DFT results

[rVV10] Te3SeO8 (Ama2): hole effective mass (harmonic mean over directions) = 1.535 m_0, highest Γ-point phonon frequency of the simulation cell = 783.4 cm-1
[r²SCAN+D3(BJ)-ATM] Fr2K2OI2 (I4/mmm): hole effective mass (harmonic mean over directions) = 2.242 m_0
[r2SCAN] ordered ZnS0.25Se0.5Te0.25 (R3m): hole effective mass (harmonic mean over directions) = 0.301 m_0
[r²SCAN+D3(BJ)-ATM] KNaPH (P3m1): hole effective mass (harmonic mean over directions) = 1.073 m_0
[PBEsol] Li7O2I3 (I4/mmm) (remark: doubtful: two programs disagree under PBEsol): hole effective mass (harmonic mean over directions) = 1.764 m_0
[LMBJ] SrCdS2O8 (P-3m1) (remark: doubtful): hole effective mass (harmonic mean over directions) = 2.604 m_0
[MS-B86bl] ordered Li0.5Na0.5AgI2 (I-42m): hole effective mass (harmonic mean over directions) = 0.793 m_0
[SCAN] Sb2O2Se (I4/mmm) (remark: doubtful: the gap is so narrow that the bands may be inverted): hole effective mass (harmonic mean over directions) = 0.454 m_0
[r2SCAN] HfTi2Ru3Fe3Ge3 (Imm2): hole effective mass (harmonic mean over directions) = 0.233 m_0, highest Γ-point phonon frequency of the simulation cell = 309.9 cm-1, TiRuFeGe–HfRuFeGe mixing energy (F-43m endmembers as reference) = 7.264 meV atom⁻¹
[MVS] CsYSeTe (R3m) (remark: doubtful): hole effective mass (harmonic mean over directions) = 0.541 m_0
[MS2] CaAlGaSe4 (Ama2) (remark: doubtful): hole effective mass (harmonic mean over directions) = 0.649 m_0
[r²SCAN+D3(BJ)+SOC] Na3H2F (P-3m1) (remark: doubtful): hole effective mass (harmonic mean over directions) = 2.332 m_0
[LDA] Ag3AuTe2 (R32): hole effective mass (harmonic mean over directions) = 0.750 m_0
[r²SCAN+rVV10] TiHf2S2Se4 (C2): hole effective mass (harmonic mean over directions) = 0.269 m_0
[r2SCAN] In3Al4P6As (R3m): hole effective mass (harmonic mean over directions) = 0.341 m_0
[PBEsol] In2GaN3 (P-3m1), fixed Sc2GaN3 cell (remark: doubtful): hole effective mass (harmonic mean over directions) = 0.582 m_0
[TASK] Sr3SSe2 (P-3m1): hole effective mass (harmonic mean over directions) = 0.624 m_0
[rMGGAC] BaMgH2O2At2 (Cm): hole effective mass (harmonic mean over directions) = 1.004 m_0
[TASK] Lu2MoO6 (I-42m) (remark: doubtful): hole effective mass (harmonic mean over directions) = 2.062 m_0
[r2SCAN] AgHg2InS4 (I-42m) (remark: doubtful: the gap is so narrow that the bands may be inverted): hole effective mass (harmonic mean over directions) = 0.129 m_0
[r2SCAN] Ca2HgO2Cl2 (C2/m) (remark: doubtful): hole effective mass (harmonic mean over directions) = 2.086 m_0
[r2SCAN] ordered Ga0.2Al0.8As (I-4m2): hole effective mass (harmonic mean over directions) = 0.241 m_0, Hill shear modulus = 45.38 GPa, isotropic Young's modulus in the Voigt–Reuss–Hill (VRH) scheme = 113.5 GPa, νH = 0.250, calculated Vickers hardness (empirical relation) = 6.853 GPa
[r2SCAN] BaSnS3 (R-3c): hole effective mass (harmonic mean over directions) = 0.780 m_0
[PBEsol] PbGe3Si2N8 (R3m) (remark: doubtful): hole effective mass (harmonic mean over directions) = 1.801 m_0